β-Ga2O3 in C2/m, Re on Ga's site, charge +1, spin 3/2, on the Ga site with 6 O at a mean 2.00 Å, about Cs symmetry, nucleus: O with 2 Ga at 1.85 Å and 1 Re at 2.00 Å, 2.0 Å from the atom with the most spin / r²SCAN on HSE06 geometries / quadrupole coupling eQVzz/h of ¹⁷O: 6.16 MHz / net spin on the atom (in its Voronoi cell): 0.123 electrons
OH-terminated α-cristobalite SiO2(101) with 4.9 single Si-OH groups per nm², band of the C-C stretch of CH bonded to two C and Ir (mixed with the scissor of CH2 bonded to two C; bend of CH bonded to two C and Ir; one mode per cell) at the reacting site after the step O-H* + Ir(MeCp)(chd) → O-Ir(chd)* + MeCpH (chd = 1,3-cyclohexadiene), supercell cross-section 1.6 nm² / PBEsol (remark: the product may have lower forms) / mean length of the stretching bonds: 1.427 Å
4H-silicon carbide in P63mc, C_Si-Mg_Si complex, 4H polytype, charge 0, spin 1, on the hexagonal site of Si and the quasi-cubic site of Si, about C1 symmetry, nucleus: Si with 4 C at 1.82 to 1.89 Å, 1.86 Å from the atom with the most spin / r²SCAN on HSE06 geometries (remark: the ground state is unsure; the isotropic part lacks core polarization) / isotropic ²⁹Si hyperfine coupling a: 21.3 MHz / axial ²⁹Si hyperfine coupling b (A∥ = a + 2b): 0.32 MHz
thermal ALD of NiAl on Al/Ni-terminated NiAl(110) from Ni(dmap)2, then Al(N(CH3)2)3, then H2, doses: 10 Pa for 2 s then 100 Pa for 10 s then 100 Pa for 10 s, with 5 s purges, dmap: 1-dimethylamino-2-propoxide / a mean-field microkinetic model on r²SCAN+rVV10//rev-vdW-DF2 (worse than guessing on published processes) (remark: this model missed its lab check; growth from the precursor alone may be false; the model has no sink for the precursor's carbon, so any that stays limits growth; saturation is unsure, as dense layers rebuild the surface; self-limited growth, with solid Al2O3 favoured) / net Al growth per cycle (400 °C): 7.0 atoms/nm² / net Ni growth per cycle (400 °C): 6.6 atoms/nm²